Calculated properties

Formula, Space group, Case, Theory, Remark, Result
Mg1 Na1 O4 P1, Pnma, -, r²SCAN, -, net magnetic moment μ 0.0 Bohr magnetons per atom
Ca3 Pb1 S8 Sr4, R-3m, -, HSE06, -, computed energy gap 3.0 eV
N1 Nb1 O47 Si15 Ti8, P1, -, r²SCAN, -, B0 110 GPa
Ba1 K1 Nb4 O9 Ta1, P4mm, "(001) face, slab: large", RPBE, -, RPBE adsorption energy of H -0.09 eV; RPBE adsorption energy of S -1.05 eV; DFT-RPBE ΔΔE_ads(H − S) 0.96 eV
Hf1 Sn3, P42/mnm, -, PBEsol, -, B0 70 GPa
Al7 Ru5 Zn1, P-1, (114) face, r²SCAN, -, workfunction 4.8 eV
Mo1 S24 Sc22 Se24 Y1, P1, -, r²SCAN, the magnetic order is undecided, net magnetic moment μ 0.0 Bohr magnetons per atom
Nd4Si2O7Te2Se, I41/amd, -, r²SCAN, -, volume 18 Å³ per atom
Al2 As1 Be1 In1 Se4, P1, -, r²SCAN, -, volume 24 Å³ per atom
Ca3 N4, P-1, -, HSE06, -, computed energy gap 1.2 eV
Sr3AsI3, I4132, -, r²SCAN, -, E_f -1.8 eV per atom
Ge6 Ir1 O24 Sb1 Zn8, P-1, -, r2SCANh, -, computed energy gap 1.7 eV